In experiments on Fe2P (P-62m), the density is 6.8 g/cm³ (300 K). According to DFT-r2SCAN, Fe2P (space group P-62m) has a volumetric mass density of 7.21 g/cc, a formation energy with respect to competing phases of 19 meV per atom, an atomization energy per atom of 4.54 eV/atom and a DOS at E_F of 0.44 per eV per atom.